First-principles data

| Crystal | Symmetry | System | Theory | Remark | Result |
|---|---|---|---|---|---|
| La2GeBr2 | P-3m1 | +2.25% shear strain between [1-100] and [11-20] | MACE-MPA-0+D3(BJ) (machine-learned potential) | - | energy relative to the unstrained cell 0.840 meV/atom; shear stress 0.372 GPa |
| NaAlS2 | R3m | - | DFT (PBEsol) | without LO-TO splitting | highest zone-center phonon 443 cm⁻¹ |
| BaPbSnO4 | Cmc21, no. 36 | - | r2SCAN0 | - | calculated band gap 5.12 eV |
| BeAg2SnS4 | I-42m, no. 121 | - | vdW-DF3-opt2 | doubtful: the gap is so narrow that the bands may be inverted | electron effective mass 0.09 electron masses |
| Pt3Ni5Ge3Si5 | Cm, no. 8 | pressurized to 9 GPa | PET-OMat-S (machine-learned potential) | - | volume 13.3 Å³ per atom |
| CdZn3Se3Te | Imm2, no. 44 | - | DFT (PBEsol) | - | electron effective mass 0.07 electron masses |
| TaMnAu6 | C2/m, no. 12 | - | r2SCAN+rVV10 | doubtful: it includes the strain energy of another functional's geometry | formation energy -0.11 eV per atom |
| Au8In | I4/mmm, no. 139 | - | MS-B86bl | - | calculated band gap 0.00 eV |